DFT results

Calculations on Ca on Hf's site next to interstitial Li in monoclinic HfO2 (P21/c) (charge 0, spin 1/2, about C1 symmetry, nucleus: Hf with 7 O at 2.05 to 2.20 Å, 3.52 Å from the atom with the most spin) with DD-PBE0 on HSE06 geometries (remark: this charge is never the stable one) yield a N↑ − N↓ in the atom's Voronoi cell of -0.004 electrons.
With r2SCAN on HSE06 geometries, we obtain for Cr substituting for Sn (Cr$_{\mathrm{Sn}}$) in rutile O$_{2}$Sn (charge 0, spin 1, about D2h symmetry, nucleus: Sn with 6 O at 2.05 to 2.11 Å, 3.68 Å from the atom with the most spin, mean of 4 alike) a N↑ − N↓ in the atom's Voronoi cell of 0.003 electrons.
With DD-PBE0 on HSE06 geometries, we obtain for Hg on Si's site in 4H-SiC (P63mc) (4H polytype, charge 0, spin 1, on the hexagonal site of Si, about Cs symmetry, nucleus: Si with 4 C at 1.85 to 1.89 Å, 1.85 Å from the atom with the most spin, mean of 4 alike) a N↑ − N↓ in the atom's Voronoi cell of 0.006 electrons.
With DD-PBE0 on HSE06 geometries, we obtain for Se substituting for P complexed with a P vacancy defect (Se$_{\mathrm{P}}$–v$_{\mathrm{P}}$) in zinc-blende InP (F-43m, no. 216) (charge +1, spin 1/2, about C1 symmetry, nucleus: In with 4 P at 2.55 to 2.57 Å, 8.4 Å from the atom with the most spin) (remark: this charge is never the stable one) a N↑ − N↓ in the atom's Voronoi cell of 0.016 electrons.
With HSE06, we obtain for N on O's site next to N on O's site in cubic Y2O3 (Ia-3) (charge +1, spin 1/2, about C2 symmetry, nucleus: Y with 4 O at 2.25 Å and 2 N at 2.27 Å, 2.27 Å from the atom with the most spin) a N↑ − N↓ in the atom's Voronoi cell of -0.004 electrons, an atomic s spin population ρ$_{s}$ (PAW sphere) of -0.001 electrons, a p-orbital spin population in the atom's PAW sphere of -0.006 electrons, a d-orbital spin population in the atom's PAW sphere of -0.008 electrons and a N$_{f}$↑ − N$_{f}$↓ in the atom's PAW sphere of 0.002 electrons.
With DD-PBE0 on HSE06 geometries, we obtain for Mg substituting for Hf complexed with W substituting for Hf (Mg$_{\mathrm{Hf}}$–W$_{\mathrm{Hf}}$) in HfO$_{4}$Zr (Pc, no. 7) (polar orthorhombic phase, Hf and Zr in alternate (001) planes, charge -1, spin 1/2, about C1 symmetry, nucleus: Zr with 7 O at 2.02 to 2.26 Å, 3.44 Å from the atom with the most spin) a N↑ − N↓ in the atom's Voronoi cell of 0.004 electrons.
With r2SCAN on HSE06 geometries, we obtain for Ir in an interstitial position (Ir$_{\mathrm{i}}$) in alpha-Al$_{2}$O$_{3}$ (R-3c, no. 167) (charge 0, spin 1/2, about C1 symmetry, nucleus: O with 4 Al at 1.90 to 2.00 Å and 1 Ir at 2.48 Å, 2.48 Å from the atom with the most spin) (remark: this charge is never the stable one) a N↑ − N↓ in the atom's Voronoi cell of 0.059 electrons.
With r2SCAN on HSE06 geometries, we obtain for a Pt substitutional (Pt$_{\mathrm{C}}$) in cubic diamond (C) (charge +1, spin 1/2, about C3v symmetry, nucleus: C with 4 C at 1.49 to 1.56 Å, 4.35 Å from the atom with the most spin, mean of 3 alike) a N↑ − N↓ in the atom's Voronoi cell of 0.017 electrons.
Calculations on an In substitutional complexed with Ni in an interstitial position (In$_{\mathrm{Si}}$–Ni$_{\mathrm{i}}$) in Si-I (charge 0, spin 1/2, about Cs symmetry, nucleus: Ni with 5 Si at 2.27 to 2.37 Å and 1 In at 2.53 Å, part of the defect and with the most spin) with PBEsol on HSE06 geometries yield a N↑ − N↓ in the atom's Voronoi cell of 0.153 electrons.
With DD-PBE0 on HSE06 geometries, we obtain for Ge substituting for Hf (Ge$_{\mathrm{Hf}}$) in zircon-type HfO$_{4}$Si (charge +1, spin 1/2, about C1 symmetry, nucleus: Ge with 6 O at 1.89 to 2.01 Å, part of the defect, 2.91 Å from the atom with the most spin) a N↑ − N↓ in the atom's Voronoi cell of -0.002 electrons.
With r2SCAN on HSE06 geometries, we obtain for W substituting for Zr (W$_{\mathrm{Zr}}$) in monoclinic O$_{2}$Zr (charge -1, spin 3/2, about C1 symmetry, nucleus: W with 6 O at 2.03 to 2.23 Å, part of the defect and with the most spin) a N↑ − N↓ in the atom's Voronoi cell of 2.156 electrons.
With DD-PBE0 on HSE06 geometries, we obtain for Mn substituting for Si (Mn$_{\mathrm{Si}}$) in sinoite (N$_{2}$OSi$_{2}$) (charge 0, spin 3/2, about C1 symmetry, nucleus: Si with 1 O at 1.62 Å and 3 N at 1.70 to 1.73 Å, 3.02 Å from the atom with the most spin) a N↑ − N↓ in the atom's Voronoi cell of 0.011 electrons.
Calculations on Ir in an interstitial position (Ir$_{\mathrm{i}}$) in β-N$_{4}$Si$_{3}$ (charge 0, spin 1/2, about C1 symmetry, nucleus: Si with 4 N at 1.72 to 1.74 Å, 3.54 Å from the atom with the most spin) with DD-PBE0 on HSE06 geometries yield a N↑ − N↓ in the atom's Voronoi cell of 0.008 electrons.
With r2SCAN on HSE06 geometries, we obtain for W on Ga's site in zinc-blende GaAs (F-43m) (charge 0, spin 1/2, about D2d symmetry, nucleus: W with 4 As at 2.45 Å, part of the defect and with the most spin) (remark: the ground state is unsure) a N↑ − N↓ in the atom's Voronoi cell of 0.790 electrons.
With DD-PBE0 on HSE06 geometries, we obtain for Cd substituting for Ti (Cd$_{\mathrm{Ti}}$) in tetragonal O$_{3}$SrTi (I4/mcm, no. 140) (charge -1, spin 1/2, about C1 symmetry, nucleus: Cd with 6 O at 2.14 to 2.22 Å, part of the defect, 4.38 Å from the atom with the most spin) (remark: this charge is never the stable one; some of the distortion may be the host's own) a N↑ − N↓ in the atom's Voronoi cell of 0.030 electrons.
With PBEsol on HSE06 geometries, we obtain for Cd substituting for Ga complexed with Mg substituting for Ga (Cd$_{\mathrm{Ga}}$–Mg$_{\mathrm{Ga}}$) in wurtzite GaN (P6$_{3}$mc, no. 186) (charge 0, spin 1, about Cs symmetry, nucleus: Cd with 4 N at 2.12 to 2.21 Å, part of the defect, 2.21 Å from the atom with the most spin) a N↑ − N↓ in the atom's Voronoi cell of 0.073 electrons.
With r2SCAN on HSE06 geometries, we obtain for Ru on Ge's site in diamond-cubic Ge (Fd-3m) (at the measured lattice, charge -1, spin 1/2, about C3v symmetry, nucleus: Ge with 4 Ge at 2.45 Å, 4.08 Å from the atom with the most spin, mean of 3 alike) (remark: sensitive to the k-mesh) a N↑ − N↓ in the atom's Voronoi cell of 0.034 electrons.
With DD-PBE0 on HSE06 geometries, we obtain for Si substituting for La complexed with a native O interstitial (Si$_{\mathrm{La}}$–O$_{\mathrm{i}}$) in A-type La$_{2}$O$_{3}$ (charge 0, spin 1/2, about C1 symmetry, nucleus: La with 8 O at 2.40 to 2.80 Å, 2.79 Å from the atom with the most spin, mean of 2 alike) (remark: this charge is never the stable one) a N↑ − N↓ in the atom's Voronoi cell of -0.007 electrons.